Task: estimate the SevenNet-0 (machine-learned potential) result for ordered GaP0.5As0.25Sb0.25 in #111.
Answer: bulk modulus B0 61 GPa

Task: estimate the MACE-MPA-0 (machine-learned potential) result for FeRu in Pm-3m.
Answer: bulk modulus B0 211 GPa

Q: What does rigid-ion Morse (force field) give for cassiterite (tin dioxide) (initial structure: Imma)?
A: The bulk modulus B0 is 214 GPa.
In the lab, it shows a bulk modulus of 203 GPa (polycrystal, 293 K, adiabatic).

Task: estimate the PET-OMat-S (machine-learned potential) result for the lead titanium tin oxide PbTi2SnO6 in #225.
Answer: bulk modulus B0 169 GPa

Task: estimate the rev-vdW-DF2 result for MoSeTe in R3m.
Answer: bulk modulus B0 45 GPa

Task: estimate the DFT-r2SCAN result for lanthanum hexaboride in #221.
Answer: bulk modulus B0 180 GPa
When LaB6 (Pm-3m) is measured, the bulk modulus is 163.2 GPa (single crystal, 300 K, from measured elastic constants, sound velocity).

Task: estimate the SevenNet-l3i5 (machine-learned potential) result for the vanadium tungsten carbide VWC in #156.
Answer: bulk modulus B0 260 GPa

Task: estimate the MACE-MPA-0 (machine-learned potential) result for the manganese cobalt boride MnCoB2 in #31.
Answer: bulk modulus B0 229 GPa

Q: What does MACE-MPA-0 (machine-learned potential) give for the palladium mercury carbide Pd3HgC in #221?
A: The bulk modulus B0 is 134 GPa.

Q: What does DFT-PBE give for Co in Fm-3m?
A: The bulk modulus B0 is 214 GPa.
As measured, Co (Fm-3m) has a bulk modulus of 187 GPa (fcc).

Task: estimate the DFT-r2SCAN result for ScGaO3 in R32.
Answer: bulk modulus B0 209 GPa

Q: What does MACE-MPA-0 (machine-learned potential) give for ordered NaTa0.5Nb0.5O3 in #146?
A: The bulk modulus B0 is 111 GPa.